Computed values

HSE06 gives Pt4Ni3Sn [I4/mmm] (remark: doubtful: the run may have ended in a false, metastable or unconverged electronic or spin state) a net spin moment of 0.53 μ_B/atom. HSE06 predicts that the (1 1 0) facet of CaScSe2 (calcium scandium selenide) [#123] (d_slab = 8.4 Å) (remark: doubtful: it includes the strain energy of another functional's geometry) has a surface energy per unit area of 0.35 J m-2. GGA-PBEsol predicts that the (11-20) facet of BaNiGe2 (barium nickel germanide) [#166] (d_slab = 4.1 Å) has a mean density of states in a window of roughly ±0.2 eV centred on EF of 0.850 states/eV per atom. vdW-DF2 gives the (1 1 0) facet of Cs2RbScF6 (cesium rubidium scandium fluoride) [#225] (d_slab = 13.2 Å) a valence band maximum below the vacuum level of 7.48 eV.